DFT results

At the r2SCAN level, orthorhombic HgPbS (space group Pmn2_1) shows a hole mass (harmonic mean over directions) of 0.317 m_e.
At the vdW-DF-cx level, chalcopyrite CuBSe2 (-4.5% (100) biaxial strain) shows a calculated band gap of 1.45 eV.
According to r2SCAN+rVV10, orthorhombic molybdenum diphosphide (MoP2) (space group Cmc2_1) (+2% (100) biaxial strain) has a volume of 15.1 Å³ per atom.
At the PBEsol level, tetragonal Sr2Ni2OSe2F2 (space group I4/mmm) (P = 12 GPa) shows a volume of 13.7 Å³ per atom.
At the HSE06 level, trigonal NaScS2 (space group P-3m1) shows a calculated band gap of 2.72 eV.
According to HSE06+D3, rhombohedral CaAgSeI (space group R-3m) has a lowest optical phonon at the zone centre (negative if imaginary) of 28.85 cm⁻¹.
According to HSE06, tetragonal ordered BeS0.5Se0.5 (space group I-42d) (P = 5 GPa) has a calculated smallest direct gap of 3.602 eV.
At the HSEsol level, cubic PtCoSi (space group F-43m) (in the PtPdSi lattice) shows a calculated band gap of 0.00 eV.
At the r2SCAN level, tetragonal V7Cr (space group I4/mmm) (+3% (001) biaxial strain) shows a strain normal to the (001) plane of -3.336 %.
At the N12 level, tetragonal MnFe2ZnN (space group P4/mmm) shows an energy of formation of -0.22 eV per atom.
According to r2SCAN, orthorhombic lithium hydrogen selenide (LiHSe) (space group Ama2) has a lattice constant a of 6.378 Å, a lattice constant b of 5.942 Å, a lattice constant c of 5.805 Å, a density of 2.624 g/cm³ and a mean distance to the nearest neighbour of 1.849 Å.
According to r2SCAN, trigonal W4V2CN5 (space group P3m1) has a density of 13.18 g/cm³, a mean distance to the nearest neighbour of 2.130 Å, a lattice constant a of 2.869 Å, a lattice constant c of 16.24 Å and a mean distance from the W site to its 6 nearest neighbours of 2.150 Å.
At the PBEsol level, enargite-type copper thiophosphate (biaxially strained by +1.6% in the (001) plane, cell otherwise fixed) shows a lowest optical phonon at the zone centre (negative if imaginary) of 67.30 cm⁻¹.
At the PBEsol level, rhombohedral potassium hexafluorotantalate (KTaF6) (space group R-3m) (remark: without LO-TO splitting) shows a top optical phonon of 679 cm⁻¹.
According to HISS, rock-salt YN (space group Fm-3m) (+3% uniaxial strain along [001]) has a calculated band gap of 1.58 eV. Measurements on unstrained YN (Fm-3m) find a band gap of 1.5 eV.
At the HSE06 level, rhombohedral AuSn2Sb (space group R-3m) (biaxially strained by +3% in the (0001) plane, cell otherwise fixed) (remark: without LO-TO splitting) shows a top optical phonon of 113 cm⁻¹.
At the rev-vdW-DF2 level, TaMo4 (space group I4/mmm) shows a density of states within about 0.4 eV of the Fermi level of 0.512 states/eV per atom.
At the AM05 level, orthorhombic BaSc2S2Se2 (space group Cccm) (remark: doubtful: it includes the strain energy of another functional's geometry) shows an energy of formation of -1.72 eV per atom.
At the LDA level, orthorhombic IrAsTe (space group Pmn2_1) (-2% (100) biaxial strain) shows a volume of 19.8 Å³ per atom.
At the HSE06 level, tetragonal Rh2NiAl3 (space group P4/mmm) shows a calculated band gap of 0.00 eV.
At the PBEsol on HSE06 bands + SOC level, trigonal Sr2CdO3 (space group P-3m1) shows an electron mobility at 300 K (mean over directions) of 113.5 cm²/(V s), an electron mobility at 300 K (in the basal plane) of 115.4 cm²/(V s) and an electron mobility at 300 K (along c) of 109.8 cm²/(V s).
At the PBEsol+DMFT level, tetragonal Mn2CoGa (space group P4mm) (in the Mn2CoAl lattice) shows a largest lasting moment of a d shell in the paramagnet of 3.411 μB and a largest instantaneous moment of a d shell of 3.604 μB.
According to HISS, cubic Nb3Ru (space group Fm-3m) (P = 5 GPa) has a density of states within about 0.2 eV of the Fermi level of 0.467 states/eV per atom and a mean Fermi velocity of 6.214 10⁵ m/s.
According to PET-OMAD-S (machine-learned potential), orthorhombic Ti2MoPd3Ge3 (space group Amm2) has a bulk modulus of 172 GPa.
According to LDA, hexagonal RbZnAs (space group P-6m2) has a calculated smallest direct gap of 0.376 eV.
At the r2SCAN level, tetragonal Ta2MoNi (space group P4/mmm) (remark: doubtful: differences from other cells or methods may come from unequal k-meshes, smearings or other settings) shows a lowest optical phonon at the zone centre (negative if imaginary) of 93.81 cm⁻¹.
At the r2SCAN+D3(BJ) level, Cd3InAlS6 (space group R3m) (on the lattice of Zn3InAlS6) shows a lowest optical phonon at the zone centre (negative if imaginary) of -38.01 cm⁻¹.
At the PBEsol+DMFT level, cubic Co3InC (space group Pm-3m) shows a largest lasting moment of a d shell in the paramagnet of 0.318 μB, a largest instantaneous moment of a d shell of 1.447 μB and a mass enhancement of the quasiparticles of 1.782.
According to PBEsol, hexagonal SrCdSn (space group P6_3mc) has a volume of 28.0 Å³ per atom.
According to PBEsol, Pt2Si3Ge (space group Pm) has an energy of formation of -0.47 eV per atom.
At the PBEsol level, orthorhombic lutetium sulfide (Lu2S3) (space group Fddd) (in the Y2S3 lattice) shows a static permittivity of 18.3.
According to PBEsol, monoclinic Nb2Ti2CN3 (space group P2/m) (in the Nb2Mo2CN3 lattice) has an electron-phonon coupling constant λ of 0.627 and an electrons' mean free path at 300 K of 3.335 nm.